First-principles data

Formula, Case, Functional, Remark, Result
a-Si3N4 slab terminated by NH2 (4.3 nm⁻²) and NH (4.3 nm⁻²), "bis(cyclopentadienyl)dimethylhafnium adsorbed, 1.16 nm² periodic slab model", r2SCAN+rVV10, one patch of a glass that a learned potential made; the slab has a lower form, "change in the cell's dipole moment on adsorption (positive if its positive end points outward) -0.18 e Å; zero-point correction to the adsorption energy 0.02 eV; harmonic entropy of adsorption (250 °C, 1 bar) -188 J/(mol K)"
a-Al2O3 with a surface OH coverage of 7.2 per nm², "(dimethylamino)dimethyl(octyl)silane adsorbed, 2.22 nm² periodic slab model", r2SCAN+rVV10, crowded by its periodic images; one patch of a glass that a learned potential made; the slab has a lower form, "change in the cell's dipole moment on adsorption (positive if its positive end points outward) 0.55 e Å; zero-point correction to the adsorption energy 0.15 eV; harmonic entropy of adsorption (250 °C, 1 bar) -280 J/(mol K)"
"Si(100)-(2×1):NH2,H (one pair per dimer, NH2 confined to one side of the dimer row)", "(dimethylamino)trimethylsilane adsorbed, 1.18 nm² periodic slab model", r2SCAN+rVV10, -, "change in the cell's dipole moment on adsorption (positive if its positive end points outward) 0.13 e Å; zero-point correction to the adsorption energy 0.03 eV; harmonic entropy of adsorption (250 °C, 1 bar) -175 J/(mol K)"
"methylated amorphous SiO2 (a model of SiOCH), with 2.8 Si-CH3 and 1.4 OH per nm²", "H2 adsorbed on a full inhibitor layer of acetic acid (bound by AcOH + OH* → C2H3O2* + H2O; 0.7 per nm²), 1.45 nm² cell", r2SCAN+rVV10, one patch of a glass that a learned potential made; the slab may have a lower form, "change in the cell's dipole moment on adsorption (positive if its positive end points outward) -0.01 e Å; zero-point correction to the adsorption energy 0.04 eV; harmonic entropy of adsorption (250 °C, 1 bar) -66 J/(mol K)"
a-HfO2 with a surface OH coverage of 6.7 per nm², "1,2-ethanedithiol adsorbed, 1.19 nm² periodic slab model", r2SCAN+rVV10, one patch of a glass that a learned potential made, "change in the cell's dipole moment on adsorption (positive if its positive end points outward) -0.06 e Å; zero-point correction to the adsorption energy 0.05 eV; harmonic entropy of adsorption (250 °C, 1 bar) -175 J/(mol K)"
clean copper (111) surface, "tetrakis(tert-butoxo)hafnium adsorbed, 1.48 nm² periodic slab model", r2SCAN+rVV10, -, "change in the cell's dipole moment on adsorption (positive if its positive end points outward) 0.98 e Å; change in work function on adsorption -1.19 eV; zero-point correction to the adsorption energy -0.03 eV; harmonic entropy of adsorption (250 °C, 1 bar) -271 J/(mol K)"
(2×2) oxygen-covered Ru(0001) surface (¼ ML in threefold hcp sites), "tricarbonyl(2,3-dimethylbutadiene)ruthenium adsorbed, 1.01 nm² periodic slab model", r2SCAN+rVV10, -, "change in the cell's dipole moment on adsorption (positive if its positive end points outward) 0.60 e Å; change in work function on adsorption -1.10 eV; zero-point correction to the adsorption energy -0.01 eV; harmonic entropy of adsorption (250 °C, 1 bar) -266 J/(mol K)"
clean (100)-oriented TiN surface, "tris(dimethylamino)(methyl)silane adsorbed, 1.16 nm² periodic slab model", r2SCAN+rVV10, -, "change in the cell's dipole moment on adsorption (positive if its positive end points outward) 0.65 e Å; change in work function on adsorption -1.03 eV; zero-point correction to the adsorption energy 0.11 eV; harmonic entropy of adsorption (250 °C, 1 bar) -253 J/(mol K)"
clean molybdenum (110) surface, "tetrakis(dimethylamido)titanium adsorbed, 1.12 nm² periodic slab model", r2SCAN+rVV10, -, "change in the cell's dipole moment on adsorption (positive if its positive end points outward) 0.99 e Å; change in work function on adsorption -1.65 eV; zero-point correction to the adsorption energy 0.03 eV; harmonic entropy of adsorption (250 °C, 1 bar) -294 J/(mol K)"
clean cobalt (0001) surface, "butanal adsorbed, 0.84 nm² periodic slab model", r2SCAN+rVV10, -, "change in the cell's dipole moment on adsorption (positive if its positive end points outward) 0.42 e Å; change in work function on adsorption -0.90 eV; zero-point correction to the adsorption energy 0.02 eV; harmonic entropy of adsorption (250 °C, 1 bar) -188 J/(mol K)"
clean tungsten (110) surface, "triethylaluminium adsorbed, 1.13 nm² periodic slab model", r2SCAN+rVV10, "a lower, reacted state exists", "change in the cell's dipole moment on adsorption (positive if its positive end points outward) 0.69 e Å; change in work function on adsorption -1.10 eV; zero-point correction to the adsorption energy -0.05 eV; harmonic entropy of adsorption (250 °C, 1 bar) -229 J/(mol K)"
wurtzite-type CoO(0001) surface with a bridging OH coverage of 5.7 nm⁻² (model of the native oxide of Co), "acetic acid adsorbed, 1.40 nm² periodic slab model", r2SCAN+rVV10, -, "change in the cell's dipole moment on adsorption (positive if its positive end points outward) -0.03 e Å; zero-point correction to the adsorption energy 0.02 eV; harmonic entropy of adsorption (250 °C, 1 bar) -174 J/(mol K)"